Simulation summary

Hf4NbZn5 intermetallic (P4/mmm), (1 0 1) surface, slab thickness = 6.5 Å | PBEsol | WF 4.12 eV
Mg2Eu intermetallic, (10-10)-cut slab, approximately 11 Å thick | HSE06 | magnetization M 2.52 μB/atom
PdGa3Sn intermetallic (P2_1/m) | HSE06 | calculated E_gap 0.00 eV
NbPd5Al intermetallic (P4/mmm), Zn replacing Pd (11-fold site), sublattice concentration 1/20 | PBEsol | electronic DOS in a window of about ±0.4 eV centered on the Fermi energy 0.698 states/eV per atom
SrRh6Sn3As (strontium rhodium tin arsenide) (P-6m2), neutral Sr self-interstitial, calculated in a cell of 33 atoms | HSE12s | electronic DOS in a window of about ±0.4 eV centered on the Fermi energy 0.291 states/eV per atom
HfCo6Zn5 intermetallic, (010)-cut slab, ~12 Å thick ({110} of the parent cubic lattice), outermost Zn replaced by Hg | r²SCAN (remark: doubtful) | WF 4.62 eV
MgBi2Te4 (magnesium bismuth telluride), 2D form | HISS | calculated width of the largest electronic gap close to EF 1.765 eV | calculated HOMO-LUMO gap 1.765 eV
ordered ZnSe0.125Te0.875 (Cm), neutral F interstitial, relative to the pure elements, supercell of 32 atoms | HSE06 (remark: doubtful: it includes the strain energy of another functional's geometry) | E_f -1.30 eV
Y4AuAg3 intermetallic (P4/mmm), neutral Ag self-interstitial, calculated in a cell of 32 atoms | r²SCAN | maximum host-atom displacement Δr_max 1.213 Å
Ti5NiGa4 intermetallic (P4/mmm), (1 1 0) surface, slab thickness = 7.8 Å | HSE06 (remark: doubtful) | electronic DOS in a window of about ±0.2 eV centered on the Fermi energy 0.706 states/eV per atom
ordered Sr0.75Ca0.25Al2 (P3m1) | HSE06 | electronic DOS in a window of about ±0.4 eV centered on the Fermi energy 0.410 states/eV per atom
full-Heusler Fe2MnSi | HLE17 | electronic DOS in a window of about ±0.4 eV centered on the Fermi energy 1.037 states/eV per atom | DOS spin polarization near EF -55.02 % | maximum local spin moment 2.971 Bohr magnetons
AuAl intermetallic (P4/nmm), (0 0 1) surface, slab thickness = 21.0 Å | PBEsol | calculated E_gap 0.00 eV [observed: bulk AuAl (monoclinic B31, P21/m): band gap 0 eV (metallic, no gap)]
Co6Pd intermetallic (R-3m) | PET-OMat-S (machine-learned potential) | bulk modulus B0 174 GPa
Y5Ru4Ni intermetallic (P4/mmm), (1 0 1) surface, slab thickness = 13.2 Å | r²SCAN | electronic DOS in a window of about ±0.2 eV centered on the Fermi energy 0.625 states/eV per atom
PdCu5 (Cmmm), Zn substituting for Pd, 16.7% Zn | PBEsol | electronic DOS in a window of about ±0.4 eV centered on the Fermi energy 0.309 states/eV per atom